LDA run on SnMgAs2 (space group R3m, No. 160) (remark: doubtful) finished: D(E) averaged from about 0.2 eV below to about 0.2 eV above E_F = 0.101 states/eV per atom
GGA-PBEsol run on NiCu7 (space group Fm-3m, No. 225), -2.4% isotropic strain within the (001) plane finished: D(E) averaged from about 0.2 eV below to about 0.2 eV above E_F = 0.325 states/eV per atom, strain energy per atom = 7.795 meV/atom, half-trace of the in-plane stress tensor (compression negative) = -4.730 GPa
GGA-PBEsol run on Ga3AlN2As2 (space group Cm) finished: D(E) averaged from about 0.2 eV below to about 0.2 eV above E_F = 0.142 states/eV per atom
vdW-DF-cx run on HfVSi2 (space group P21/m, No. 11) finished: D(E) averaged from about 0.2 eV below to about 0.2 eV above E_F = 0.579 states/eV per atom